Calculated properties

Formula & System & Theory & Remark & 0/-1 CTL referenced to the VBM of amorphous InGaZnO$_4$ [eV] \\
\hline
C on O's site with added H near the interface of amorphous SiO$_2$ on amorphous InGaZnO$_4$ (model 2) & within non-crystalline InGaZnO$_4$, 1.9 Å from interface no. 1 & TASK & one site in one model; a metastable level in HSE06; its depth differs with its charge; the same calculation in HSE06 missed its lab check & 1.32 \\